BTaO4 [I4_1/amd]
functional: MACE-MPA-0 (machine-learned potential)
ΔEf: -2.85 eV per atom

LuYO3 [P3m1]
functional: MS2
remark: doubtful: it includes the strain energy of another functional's geometry
ΔEf: -3.57 eV per atom

WZrN2 [Pmm2]
functional: LDA
ΔEf: -1.35 eV per atom

NiCoNbSi2 [I-4m2]
functional: PET-OMat-S (machine-learned potential)
ΔEf: -0.56 eV per atom

ScMg [R-3m]
functional: r2SCAN
remark: doubtful: it includes the strain energy of another functional's geometry
ΔEf: 0.02 eV per atom

ordered GaAs0.25Sb0.75 [Amm2]
functional: PET-OMAD-S (machine-learned potential)
ΔEf: -0.15 eV per atom

Ge4SeSTe2 [P2/m]
functional: MACE-MPA-0 (machine-learned potential)
ΔEf: -0.14 eV per atom

B4N3P [Cm]
functional: r2SCAN
ΔEf: -0.63 eV per atom

ordered SnS1.5Se0.5, two-dimensional crystal
functional: MACE-MPA-0 (machine-learned potential)
ΔEf: -0.37 eV per atom

ordered Sn0.2Si0.8C [R3m]
functional: PET-OMAD-S+D3(BJ) (machine-learned potential)
ΔEf: 0.00 eV per atom

CuMg6Sb [Amm2]
functional: PET-OMat-S (machine-learned potential)
ΔEf: -0.03 eV per atom

Lu3GaO6 [R3]
functional: LDA
remark: doubtful: it includes the strain energy of another functional's geometry
ΔEf: -3.38 eV per atom